Calculated properties

Compound & Symmetry & Method & Result & lab value \\
\hline
Cs$_{2}$PbSnTe$_{4}$ & #121 & r2SCAN+rVV10 & mass per unit volume 5.60 g/cc; energy of cohesion 3.04 eV atom⁻¹ & - \\
Heusler Pd$_{2}$HfIn & - & DFT (r2SCAN) & mass per unit volume 11.99 g/cc; energy above the convex hull of competing phases -26 meV per atom; energy of cohesion 4.97 eV atom⁻¹; N(E$_{F}$) 0.55 per eV per atom & - \\
HfTaGe & P4/nmm & DFT-PBE & mass per unit volume 12.91 g/cc; energy of cohesion 6.64 eV atom⁻¹; N(E$_{F}$) 0.39 per eV per atom & - \\
RuTe$_{2}$ & #164 & r2SCAN+rVV10 & mass per unit volume 8.25 g/cc; energy above the convex hull of competing phases 284 meV per atom; energy of cohesion 4.03 eV atom⁻¹; N(E$_{F}$) 0.77 per eV per atom & RuTe2 (pyrite, Pa-3): density = 9.066 g/cm³ \\